Computed values

* amorphous HfO2 with 6.7 OH per nm², intact adsorbed PH3, coverage 0.84 per nm²: r²SCAN on r²SCAN+rVV10 geometries (remark: one small patch, and a learned potential made the glass) change in vacuum level on adsorption (after minus before) -0.20 eV
* bare Si(100), with buckled dimers (p(2×2)), intact adsorbed AsH3, coverage 0.85 per nm²: r²SCAN on r²SCAN+rVV10 geometries (remark: at best metastable, as a reacted form is lower) change in vacuum level on adsorption (after minus before) -0.76 eV
* β-Si3N4(0001) with 6.0 NH2 and 6.0 NH per nm², reacted HI (split into I (with no bond to the surface) and H (on N)), coverage 0.67 per nm²: r²SCAN on r²SCAN+rVV10 geometries (remark: other products may be lower) change in vacuum level on adsorption (after minus before) 1.51 eV
* α-cristobalite SiO2(101) with 4.9 single silanols per nm², adsorbed product of the step O-HfCl3* + O → O-HfOCl2* + Cl (earlier: HfCl4 binds at O-H and loses Cl as HCl), coverage 0.61 per nm²: r²SCAN on r²SCAN+rVV10 geometries (remark: the product may have lower forms) change in vacuum level on adsorption (after minus before) 0.29 eV
* bare a-InGaZnO4, intact adsorbed SiH3(NMe2), coverage 0.86 per nm²: r²SCAN on r²SCAN+rVV10 geometries (remark: one small patch, and a learned potential made the glass; at best metastable, as a reacted form is lower) change in vacuum level on adsorption (after minus before) -0.60 eV
* α-Al2O3 (0001) (hydroxylated, bridging OH: 15.3 nm⁻²), adsorbed product of the step O-H* + Si2H6 → O-SiH3* + SiH4, coverage 0.73 per nm²: r²SCAN on r²SCAN+rVV10 geometries (remark: the product may have lower forms) change in vacuum level on adsorption (after minus before) 0.27 eV
* MgO with a hydroxylated (111) face carrying bridging OH at an areal density of 13.1 nm⁻², reacted atomic O (turned into HO2 (with OH from the slab, on Mg)), coverage 1.09 per nm²: r²SCAN on r²SCAN+rVV10 geometries (remark: other products may be lower) change in vacuum level on adsorption (after minus before) 0.67 eV
* hydroxyl-terminated hexagonal La2O3(0001) with a surface OH density of 10.0 nm⁻², adsorbed product of the step OH* + EtSH → SEt* + H2O, coverage 0.83 per nm²: r²SCAN on r²SCAN+rVV10 geometries (remark: one of several forms of this termination; the surface is metastable, as it has a lower form; the product may have lower forms) change in vacuum level on adsorption (after minus before) 0.22 eV
* bare (10-10) face of AlN, intact adsorbed SiH(NMe2)3, coverage 1.08 per nm²: r²SCAN on r²SCAN+rVV10 geometries (remark: at best metastable, as a reacted form is lower) change in vacuum level on adsorption (after minus before) -2.12 eV
* hydroxylated (0001) surface of wurtzite ZnO with 5.6 bridging OH groups per nm², adsorbed product of the step O-H* + ZrCl4 → O-ZrCl3* + HCl, coverage 0.92 per nm²: r²SCAN on r²SCAN+rVV10 geometries (remark: the slab has an unscreened polarization field; the product may have lower forms) change in vacuum level on adsorption (after minus before) 2.26 eV